Computed values

TiTaCrIr [F-43m] was studied in r2SCAN, where its DOS at the Fermi level equals 0.22 per eV per atom. tetragonal ZrSc$_{4}$N$_{4}$ [No. 87] was studied in r2SCAN, where its Sc 3d orbital occupancy per atom equals 1.6, its band center ε_3d − E$_{F}$ of occupied Sc states equals -3.26 eV, its Zr 4d orbital occupancy per atom equals 2.5, its band center ε_4d − E$_{F}$ of occupied Zr states equals -2.95 eV, its N 2p orbital occupancy per atom equals 4.2 and its band center ε_2p − E$_{F}$ of occupied N states equals -4.19 eV. Pt4Sn12Bi [Im-3] was studied in r2SCAN, where its interband imaginary permittivity ε″ at 0.5 eV equals 141, its interband imaginary permittivity ε″ at 0.75 eV equals 104, its interband imaginary permittivity ε″ at 1 eV equals 67, its interband imaginary permittivity ε″ at 1.25 eV equals 42, its interband imaginary permittivity ε″ at 1.5 eV equals 26 and its interband imaginary permittivity ε″ at 2 eV equals 19. Within r2SCAN, orthorhombic Zn$_{3}$Pd$_{2}$Ca$_{3}$ [No. 63] is found to have a calculated energy band gap of 0.00 eV. Within r2SCAN, monoclinic Co$_{2}$Y$_{3}$Ge$_{4}$ [No. 12] is found to have a d$_{NN}$(Co–Ge) of 2.24 Å, a d$_{NN}$(Y–Co) of 3.01 Å and a d$_{NN}$(Y–Ge) of 3.01 Å. monoclinic PaBaLiSe$_{3}$ [No. 11] was studied in r²SCAN+rVV10, where its ΔH$_{f}$ equals -1.78 eV per atom. tetragonal PdRh$_{3}$Ba$_{2}$Sb$_{4}$ [No. 115] was studied in r2SCAN, where its volumetric mass density equals 8.32 g/cm³. orthorhombic RhNiCo$_{2}$ [No. 51] was studied in r2SCAN, where its μ_0M_s equals 1.39 T and its spin polarization ratio at the Fermi level equals -69 %.